Simulation summary

| Formula | System | Functional | Remark | Overall ESR hyperfine broadening from In, Ga and H nuclei (standard deviation σ) [mT] | Standard deviation σ of the entire In, Ga and H hyperfine pattern in ESR after removing the nucleus with the largest contribution [mT] | Spin participation ratio (as a fraction of a cell of about 170 atoms) |
|---|---|---|---|---|---|---|
| a-InGaZnO4 (cooling rate 270 K/ps) | O vacancy holding one H (charge 0; as H on metal; the missing O was bonded to 1 In, 1 Ga and 2 Zn; nearest metals Zn at 1.7 Å, In at 2.1 Å, Ga at 2.3 Å, Zn at 2.4 Å and In at 3.4 Å) | LAK on r2SCAN geometries | not checked against measurements; a learned potential made the glass; it may ionize in a larger cell; this form is never the stable one in HSE06 | 189.5 | 62.3 | 0.053 |